Computed values

RPBE//rev-vdW-DF2 gives dissociation of adsorbed CHCHCHCHCHCH into 2 adsorbed CHCHCH on Ir(100) (remark: not checked against measurements) a ΔE<sub>r</sub> (each adsorbed species calculated separately) of -0.39 eV. r2SCAN ΔSCF predicts that an O atom (neighbours Zn at 1.93 Å (which has 4 O), Zn at 1.98 Å (4 O), Zn at 1.99 Å (3 O), Zn at 2.23 Å (4 O); 3.94 Å from the defect) at an O vacancy (charge +2; the missing O was bonded to 4 Zn; nearest metals Zn at 2.0 Å, Zn at 2.2 Å, Zn at 2.6 Å, Zn at 2.9 Å and Zn at 3.3 Å) in gallium zinc oxide (amorphous, 1 Ga per 5 Zn) (remark: not checked against measurements; a learned potential made the glass; without the cell's charged background, about 0.2 eV higher per unit of positive charge) has an O 1s XPS binding energy shift vs. the mean over O atoms in the defect-free film of 0.37 eV. PBEsol predicts that the band of the symmetric Rh-Si stretch of SiH bonded to three Rh (one mode per cell) at the reacting site after the step SiH2Cl* → SiH2* + Cl* (earlier: SiH2Cl2 dissociates at its bond to Cl) on bare (111)-oriented Rh (1.0 nm² per periodic cell) (remark: the product may have lower forms) has a d<sub>avg</sub> of the bonds involved in the stretching mode of 2.289 angstrom. r2SCAN gives a dangling bond on a Si atom bonded to three O, with F added, near the interface of SiO<sub>2</sub> on Si(110) in model no. 2 (3.5 Å deep in a-SiO<sub>2</sub>, measured from interface 1) (remark: one site in one model; shallow levels aren't counted; a lower structure may be missing) a defect charge stable across the Si bandgap of 0.00 e. harmonic transition-state theory on RPBE//rev-vdW-DF2 predicts that RuCl2(CO)3* scission to RuCl(CO)3* + Cl* on Al-terminated RuAl (100) precovered by 3.7 Cl nm⁻² (1.07 nm² cell) (remark: the barrier may be too high, as the path starts above the reactants' lowest state; the search may have missed a lower arrangement of the layer; may be too fast, as any rise to the separated fragments isn't counted) has a log10 of the forward rate constant in s⁻¹ at 200 °C of 1.9, a log10 of the forward rate constant in s⁻¹ at 300 °C of 3.8, a log10 of the forward rate constant in s⁻¹ at 400 °C of 5.1 and a log10 of the reactive sticking coefficient at 300 °C, neglecting site blocking by the layer of 0.0. r2SCAN+rVV10 predicts that the reaction B(C2H5)2* → BH(C2H5)* + C2H4(g) (β-hydride elimination; the group's β H atom goes to the B atom that bore the alkyl) at the two atoms of one dimer (Si-B(C2H5)2 and Si-H) on otherwise H-covered Si(001)-2×1 (2.36 nm² cell) (remark: its k-points omit Γ, so the gap may be too wide) has a position of the slab's highest filled level on the vacuum scale prior to the reaction step of -5.20 eV, a vacuum-referenced LUMO level of the slab prior to the reaction of -3.23 eV, a position of the slab's highest filled level on the vacuum scale following the reaction and release of any volatile product of -5.28 eV and a vacuum-aligned lowest empty level of the slab after reaction and purge of any gaseous product of -3.31 eV. PBEsol gives the step along [001] on the (110) surface of WSi2 (C11b structure, unreconstructed, one layer high, from the vicinal (320) surface with terraces 11.3 Å wide, mean over the W atoms with 8 neighbours within 3.13 Å) a displacement Δz from the ideal bulk site along the outward normal of the vicinal surface of -0.11 angstrom, a mean signed deviation of bond lengths from their bulk values of -1.1 % and an ε<sub>d</sub> − E<sub>F</sub> (occupied states only) of -2.38 eV. PBEsol gives W diffusion along the Σ13 (31-40)[0001] symmetric tilt grain boundary in hcp Ru (remark: the same calculation in r2SCAN missed its lab check) a Q = E<sub>f</sub> + E<sub>m</sub> along [0001] (E<sub>f</sub> = 0 if no defect must form) of 3.19 eV and a Q = E<sub>f</sub> + E<sub>m</sub> along [5-720] (E<sub>f</sub> = 0 if no defect must form) of 3.23 eV. r2SCAN-D4//ωB97X-D3(BJ) predicts that the gas-phase abstraction RuF5 + GeH3 → RuF4 + GeH3F (remark: the same calculation in ωB97M-V missed its lab check on transition metals' reaction enthalpies) has a Δ<sub>r</sub>H(298 K) of -229.7 kJ/mol. HSE06 predicts that Ca on Ga's site next to a vacancy of N in wurtzite GaN (P63mc) (charge +1, spin 1/2, about Cs symmetry, nucleus: Ga with 4 N at 1.93 to 1.99 Å, 3.04 Å from the atom with the most spin, mean of 2 alike) has an e²qQ/h for ⁶⁹Ga of 13.1 MHz, an EFG asymmetry parameter η of 0.42, a net spin within the atom's Voronoi cell of 0.004 electrons, a N<sub>s</sub>↑ − N<sub>s</sub>↓ in the atom's PAW sphere of 0.002 electrons, a local p-channel spin population (PAW-sphere projection) of 0.002 electrons and a d-projected spin magnetization within the atom's PAW sphere of 0.001 electrons. PBEsol ΔSCF on r2SCAN+rVV10 geometries predicts that a Si atom (in Cl3Si; bonded to 3 Cl, and to O of the surface) of reacted SiCl4 (split into Cl3Si (on O and Ti) and Cl (on Ti)) on clean (101) face of TiO<sub>2</sub> in the anatase structure (surface coverage 0.86 nm⁻²) (remark: its lab check passed, but had no case like this; other products may be lower) has a Si 2p3/2 core ionization energy (relative to the vacuum level of the surface with no adsorbate, calibrated using one experimental peak) of 108.57 eV. ωB97M-V/SMD//B3LYP-D4 gives the aqueous cleavage of the Hf-O bond of HfF3-OHf(OH)3 (a cluster model of HfO2) by water (3 further explicit waters, in pure water, hydrolysis) (remark: this method missed its lab check; the change with temperature is unreliable; the metal has fewer neighbors than in many solids, so may react far more easily than its film; the metal may hold too few waters; ωB97M-V's barriers on metals are below measured ones; forms with a further bridge, which can be much lower, were left out) a largest free energy barrier at 80 °C measured from the reactants or any preceding minimum of 63.9 kJ/mol, a per-bond log10 TST rate (rate in s⁻¹) in water alone at T = 80 °C of 3.4, a largest free energy barrier at 160 °C measured from the reactants or any preceding minimum of 64.2 kJ/mol and a per-bond log10 TST rate (rate in s⁻¹) in water alone at T = 160 °C of 5.2. r2SCAN on HSE06 geometries predicts that the P vacancy paired with Ga-site Mg in zinc-blende gallium phosphide (charge +1, spin 1/2, about C3v symmetry, nucleus: P with 4 Ga at 2.36 Å, 5.77 Å from the atom with the most spin, mean of 6 alike) (remark: this charge is never the stable one; the isotropic part lacks core polarization) has an A<sub>iso</sub>(³¹P) of 14.4 MHz and a ³¹P dipolar HFC A<sub>dip</sub> (A∥ = A<sub>iso</sub> + 2A_dip) of 1.43 MHz. G0W0@ωB97X-D3(BJ)//ωB97X-D3(BJ) gives gaseous Ge(OH)(OtBu) (name: (tert-butoxo)(hydroxo)germanium) a BE of occupied level 13 (levels counted from the highest, degeneracies grouped) of 17.4 eV and a BE of occupied level 14 (levels counted from the highest, degeneracies grouped) of 19.0 eV. DD-PBE0 on HSE06 geometries predicts that N-site S paired with Al-site Hf in wurtzite aluminum nitride (charge 0, spin 1, about C3v symmetry, nucleus: Hf with 4 N at 2.10 to 2.45 Å and 1 S at 2.40 Å, part of the defect and with the most spin) (remark: hardly checked against measurements for such a metal; the orbital term is left out, and may be large; the isotropic part lacks core polarization) has a ¹⁷⁷Hf Fermi contact hyperfine interaction of -39.2 MHz and an axial part (A∥ − A<sub>iso</sub>)/2 of the ¹⁷⁷Hf hyperfine tensor of 4.43 MHz. r2SCAN ΔSCF predicts that a Zn atom (neighbours O at 1.91, 1.95 and 1.99 Å; H at 1.64 Å; nearest metal Zn at 2.62 Å; 1.64 Å from the defect) at interstitial H (charge -1; as H on metal; nearest metals Zn at 1.6 Å, Zn at 1.7 Å, In at 3.3 Å, Zn at 3.5 Å and In at 3.6 Å) in indium zinc oxide (amorphous, 1 In per 1 Zn) (remark: not checked against measurements; a learned potential made the glass; usually not the lowest form at this charge; without the cell's charged background, about 0.2 eV higher per unit of positive charge) has a Zn 2p XPS binding energy shift vs. the mean over Zn atoms in the defect-free film of -0.40 eV.